Calculated properties

- CuZn2Mg3Sr6 (Cmmm): LDA (remark: doubtful: it includes the strain energy of another functional's geometry) alloy formation enthalpy from the P4/mmm parent compounds Sr2MgZn and Sr2MgCu 2.460 meV per atom